DFT results

[rev-vdW-DF2 with HSE06 band edges] ferroelectric orthorhombic zirconium oxide, Au incorporated on the Zr sublattice (Au(Zr)), using elemental reference phases for the atomic chemical potentials (remark: not checked against measurements): formation energy with Fermi level in mid gap = 10.73 eV, most stable charge with Fermi level in mid gap = -1 e